Simulation summary

single gas-phase pair of neutral V and Se atoms, most stable electronic state found, E = 0 for the dissociated atoms by scalar-relativistic Hartree-Fock (remark: not checked against measurements) → pair potential V(r) at r = 0.6 Å 732.0 eV, pair potential V(r) at r = 0.7 Å 448.1 eV, pair potential V(r) at r = 0.8 Å 286.0 eV, pair potential V(r) at r = 0.9 Å 183.9 eV, pair potential V(r) at r = 1 Å 116.5 eV, pair potential V(r) at r = 1.1 Å 75.04 eV